Computed values

Compound & Theory & Remark & Result \\
\hline
77.9TiO$_{2}$·16.3Ta$_{2}$O$_{5}$·5.8PbO glass & r²SCAN+rVV10 & a learned potential made the glass & dens. 5.51 g/cc \\
amorphous Hf62Y20Mg18 oxynitride with 30% N & r²SCAN+rVV10 & a learned potential made the glass & specific heat capacity in the harmonic approximation at 100 K 0.129 J/(g K); specific heat capacity in the harmonic approximation at 150 K 0.192 J/(g K); specific heat capacity in the harmonic approximation at 200 K 0.242 J/(g K); specific heat capacity in the harmonic approximation at 250 K 0.279 J/(g K); specific heat capacity in the harmonic approximation at room temperature 0.306 J/(g K); specific heat capacity in the harmonic approximation at 400 K 0.339 J/(g K) \\
(Nb$_{2}$O$_{5}$)$_{0.685}$(Ta$_{2}$O$_{5}$)$_{0.117}$(WO$_{3}$)$_{0.198}$ glass & r²SCAN with HSE06's shift & a learned potential made the glass & computed Tauc bandgap E$_{g}$ 4.150 eV \\
56.1Ta$_{2}$O$_{5}$·30.8Nb$_{2}$O$_{5}$·13.1ZrO$_{2}$ glass & r²SCAN+rVV10 & a learned potential made the glass & specific heat capacity in the harmonic approximation at 100 K 0.147 J/(g K); specific heat capacity in the harmonic approximation at 150 K 0.218 J/(g K); specific heat capacity in the harmonic approximation at 200 K 0.272 J/(g K); specific heat capacity in the harmonic approximation at 250 K 0.314 J/(g K); specific heat capacity in the harmonic approximation at room temperature 0.345 J/(g K); specific heat capacity in the harmonic approximation at 400 K 0.386 J/(g K) \\